We ran r2SCAN with HSE06 band edges on Si on O's site in monoclinic ZrO2 (P21/c) (on the 4e site with 3 Zr + 1 O neighbours at a mean 2.21 Å) (remark: an unsure finite-size correction) and found that its ZPL (e⁻ capture at q = +5) is 2.82 eV, its Franck–Condon shift for electron capture at charge +5 is 1.39 eV and its photoluminescence linewidth at room temperature for recombination of a conduction-band electron with the defect in charge state +5 is 0.68 eV.
We ran r2SCAN+rVV10 with HSE06 band edges on scandium substituting for molybdenum in molybdenite (molybdenum(IV) sulfide) (P63/mmc, #194) (remark: this method missed its lab check on levels) and found that its ZPL (e⁻ capture at q = 0) is 1.30 eV, its Franck–Condon shift for electron capture at charge 0 is 0.02 eV and its photoluminescence linewidth at room temperature for recombination of a conduction-band electron with the defect in charge state 0 is 0.07 eV.
We ran r2SCAN with HSE06 band edges on sulfur substituting for oxygen in ordered Hf0.5Zr0.5O2 (Cmmm, #65) (occupying the 4j lattice site, whose first shell has 2 hafnium and 1 zirconium atoms at 2.10 Å on average) (remark: an unsure finite-size correction) and found that its ZPL (e⁻ capture at q = +6) is 3.24 eV, its Franck–Condon shift for electron capture at charge +6 is 2.74 eV, its mean phonon energy ħω for electron capture at q = +6 is 31 meV, its lower bound on the HR factor for electron capture at charge +6 is 88.5 and its classical electron capture barrier for charge state +6 is 0.02 eV.
We ran HSE06 on nickel at an interstitial site in wurtzite gallium(III) nitride (P63mc, #186) (remark: a lower state may be missing; this method missed its lab check on levels) and found that its ZPL (e⁻ capture at q = +2) is 1.94 eV, its Franck–Condon shift for electron capture at charge +2 is 0.82 eV, its mean phonon energy ħω for electron capture at q = +2 is 62 meV, its classical electron capture barrier for charge state +2 is 0.38 eV, its peak emission energy Eem for electron capture at charge +2 (if radiative) is 1.12 eV and its photoluminescence linewidth at room temperature for recombination of a conduction-band electron with the defect in charge state +2 is 0.58 eV.
When Sc on Ti's site in anatase TiO2 (I41/amd) is calculated with DD-RSH-CAM (remark: this method missed its lab check on levels), the ZPL (e⁻ capture at q = 0) is 3.11 eV, the Franck–Condon shift for electron capture at charge 0 is 1.64 eV, the mean phonon energy ħω for electron capture at q = 0 is 59 meV, the lower bound on the HR factor for electron capture at charge 0 is 27.6, the classical electron capture barrier for charge state 0 is 0.33 eV and the peak emission energy Eem for electron capture at charge 0 (if radiative) is 1.46 eV.
We ran HSE06 on antimony substituting for sulfur in wurtzite cadmium(II) sulfide (P63mc, #186) (remark: not checked against measurements) and found that its ZPL (e⁻ capture at q = 0) is 0.95 eV, its Franck–Condon shift for electron capture at charge 0 is 0.46 eV, its mean phonon energy ħω for electron capture at q = 0 is 22 meV, its lower bound on the HR factor for electron capture at charge 0 is 20.7, its classical electron capture barrier for charge state 0 is 0.13 eV and its peak emission energy Eem for electron capture at charge 0 (if radiative) is 0.49 eV.
We ran DD-RSH-CAM on titanium at an interstitial site in cubic boron arsenide (F-43m, #216) (remark: a lower state may be missing; a charge may not be stable; this method missed its lab check on levels) and found that its ZPL (e⁻ capture at q = +2) is 1.52 eV, its Franck–Condon shift for electron capture at charge +2 is 0.06 eV, its peak emission energy Eem for electron capture at charge +2 (if radiative) is 1.46 eV and its photoluminescence linewidth at room temperature for recombination of a conduction-band electron with the defect in charge state +2 is 0.13 eV.
When aluminum substituting for carbon in 3C-silicon carbide (F-43m, #216) is calculated with HSE06 (remark: not checked against measurements), the ZPL for capture of a valence-band hole (initial charge state -1) is 1.79 eV, the structural relaxation energy after a defect of charge -1 captures a hole is 0.35 eV, the average phonon energy for hole capture in charge state -1 is 80 meV, the lower-bound Huang-Rhys factor for capture of a hole by the defect with charge -1 is 4.4, the classical hole capture barrier (q = -1) is 1.45 eV and the vertical emission energy for radiative hole capture by the -1 state is 1.43 eV.
We ran DD-RSH-CAM on gallium substituting for germanium in rutile germanium oxide (remark: a lower state may be missing; this method missed its lab check on levels) and found that its ZPL (e⁻ capture at q = 0) is 3.80 eV, its Franck–Condon shift for electron capture at charge 0 is 1.56 eV, its mean phonon energy ħω for electron capture at q = 0 is 59 meV, its lower bound on the HR factor for electron capture at charge 0 is 26.3, its classical electron capture barrier for charge state 0 is 0.81 eV and its peak emission energy Eem for electron capture at charge 0 (if radiative) is 2.24 eV.
When tungsten substituting for cadmium in cadmoselite (cadmium selenide) is calculated with DD-RSH-CAM, the ZPL for capture of a valence-band hole (initial charge state +1) is 1.47 eV.
We ran HSE06 on C on Al's site in wurtzite AlN (P63mc) (remark: a charge may not be stable; this method missed its lab check on levels) and found that its ZPL for capture of a valence-band hole (initial charge state 0) is 3.95 eV, its structural relaxation energy after a defect of charge 0 captures a hole is 1.41 eV, its average phonon energy for hole capture in charge state 0 is 76 meV, its lower-bound Huang-Rhys factor for capture of a hole by the defect with charge 0 is 18.6, its classical hole capture barrier (q = 0) is 1.15 eV and its vertical emission energy for radiative hole capture by the 0 state is 2.54 eV.
When gold substituting for boron in h-boron nitride (P63/mmc, #194) is calculated with r2SCAN+rVV10 with HSE06 band edges, the ZPL for capture of a valence-band hole (initial charge state -1) is 3.02 eV, the structural relaxation energy after a defect of charge -1 captures a hole is 0.37 eV, the average phonon energy for hole capture in charge state -1 is 121 meV, the lower-bound Huang-Rhys factor for capture of a hole by the defect with charge -1 is 3.1, the classical hole capture barrier (q = -1) is 4.68 eV and the emission FWHM at room temperature for hole capture in charge state -1 is 0.51 eV.